hafnium(IV) sulfide [R-3m], Al substituting for Hf / r²SCAN+rVV10 with HSE06 band edges / charge-state transition level (0/-) referenced to the VBM 0.19 eV / charge-state transition level (0/-) under the CBM 1.59 eV
ScKO2 [R-3m], Sc antisite on the K site / HSE06 / charge-state transition level (2+/+) referenced to the VBM 4.24 eV / charge-state transition level (2+/+) under the CBM 1.12 eV / charge-state transition level (+/0) referenced to the VBM 4.79 eV / charge-state transition level (+/0) under the CBM 0.58 eV / charge-state transition level (0/-) referenced to the VBM 5.32 eV / charge-state transition level (0/-) under the CBM 0.04 eV
enargite-type copper(I) tetrathiophosphate, Cd substituting for Cu, site 2a at 0 0.15 0 / HSE06 (remark: further charges may be stable) / charge-state transition level (+/-) referenced to the VBM 1.97 eV / charge-state transition level (+/-) under the CBM 0.27 eV
double perovskite Ca2NaIO6, O monovacancy, site 4e at 0.18 0.17 0.45 / DD-RSH-CAM (remark: further charges may be stable) / charge-state transition level (2+/+) referenced to the VBM 3.45 eV / charge-state transition level (2+/+) under the CBM 3.64 eV / charge-state transition level (+/0) referenced to the VBM 3.71 eV / charge-state transition level (+/0) under the CBM 3.38 eV
indium monoarsenide, interstitial Zn atom / r²SCAN+rVV10 with HSE06 band edges / charge-state transition level (2+/+) referenced to the VBM 0.41 eV / charge-state transition level (2+/+) under the CBM 0.01 eV / charge-state transition level (+/0) referenced to the VBM 0.42 eV / charge-state transition level (+/0) under the CBM 0.00 eV
potassium beryllium phosphate [Pna21], N substituting for O, site 4a at 0.25 0.04 0.23 / r²SCAN with HSE06 band edges / charge-state transition level (2+/+) referenced to the VBM 0.46 eV / charge-state transition level (2+/+) under the CBM 6.75 eV / charge-state transition level (+/0) referenced to the VBM 1.03 eV / charge-state transition level (+/0) under the CBM 6.17 eV / charge-state transition level (0/-) referenced to the VBM 3.17 eV / charge-state transition level (0/-) under the CBM 4.04 eV
MgAg2SiS4 [I-4], Si monovacancy / HSE06 (remark: further charges may be stable) / charge-state transition level (2+/+) referenced to the VBM 0.90 eV / charge-state transition level (2+/+) under the CBM 2.03 eV / charge-state transition level (+/0) referenced to the VBM 0.91 eV / charge-state transition level (+/0) under the CBM 2.02 eV / charge-state transition level (0/2-) referenced to the VBM 1.22 eV / charge-state transition level (0/2-) under the CBM 1.71 eV
ordered ZnSe0.5S0.5 [P3m1], Li substituting for Zn, site 1a at 0 0 0 / DD-RSH-CAM (remark: further charges may be stable) / charge-state transition level (+/-) referenced to the VBM 0.20 eV / charge-state transition level (+/-) under the CBM 3.09 eV
CsOH·2H2O [Pca21], native Cs interstitial / r²SCAN with HSE06 band edges / charge-state transition level (+/0) referenced to the VBM 6.31 eV / charge-state transition level (+/0) under the CBM 0.12 eV
KTP-type RTP, native O interstitial / HSE06 / charge-state transition level (3+/2+) referenced to the VBM 0.23 eV / charge-state transition level (3+/2+) under the CBM 4.56 eV / charge-state transition level (2+/+) referenced to the VBM 1.13 eV / charge-state transition level (2+/+) under the CBM 3.66 eV / charge-state transition level (+/0) referenced to the VBM 1.66 eV / charge-state transition level (+/0) under the CBM 3.13 eV
kyawthuite (bismuth antimonate) [C2/c], Pb substituting for Bi / HSE06 / charge-state transition level (+/0) referenced to the VBM 0.74 eV / charge-state transition level (+/0) under the CBM 3.55 eV / charge-state transition level (0/-) referenced to the VBM 1.20 eV / charge-state transition level (0/-) under the CBM 3.09 eV
Y2ZnO4 [C2/m], Li on Zn's site / DD-RSH-CAM (remark: further charges may be stable) / charge-state transition level (+/-) referenced to the VBM 1.88 eV / charge-state transition level (+/-) under the CBM 4.14 eV